Computed values

Crystal  Method  Areal energy density of the interface [J m-2]
PtSn2 on GaN(10-10)  r²SCAN  1.38